Simulation summary

monoclinic RbK₂NaI₄ (space group P2/m) by HSE06 -> electron effective mass 0.33 electron masses
Mg4ZnS5 (space group I-4m2) by HSE06 -> electron effective mass 0.25 electron masses
trigonal HfSnPtS₆ (space group P3m1) by HSE06 -> electron effective mass 0.52 electron masses
triclinic AuSeCl (space group P1̄) by r²SCAN+D3(BJ) -> electron effective mass 0.30 electron masses
monoclinic NiC₂N₂SeS (space group Cm) by BEEF-vdW (remark: doubtful) -> electron effective mass 1.61 electron masses
cubic SrPbAlNbO₆ (space group F4̄3m) by r2SCAN (remark: doubtful) -> electron effective mass 1.11 electron masses
Cd2Si2AsSb3 (space group C2) by TASK -> electron effective mass 0.08 electron masses
tetragonal GaAl₄N₅ (space group I4/m) by r2SCAN -> electron effective mass 0.47 electron masses
tetragonal Li₂BaTe₂ (space group I4/mmm) by PBEsol (remark: doubtful) -> electron effective mass 0.36 electron masses
trigonal Mg₃CdZn₂O₆ (space group P3m1) by WC -> electron effective mass 0.27 electron masses
KNaMg2As2 (space group P4mm) by r2SCAN -> electron effective mass 0.17 electron masses
tetragonal HfSn₂SiO₈ (space group I4̄m2) by rMGGAC -> electron effective mass 0.35 electron masses
rhombohedral Cd₃Hg₂SSe₄ (space group R3m) by HSE06 -> electron effective mass 0.06 electron masses
BeZn2S3 (space group Imm2) by AM05 -> electron effective mass 0.23 electron masses
monoclinic Ga₂IBr (space group C2/m) by HSE06+D3(BJ) -> electron effective mass 0.45 electron masses
tetragonal Ga₄GeSb₂Te (space group I4̄2m) by r2SCAN -> electron effective mass 0.03 electron masses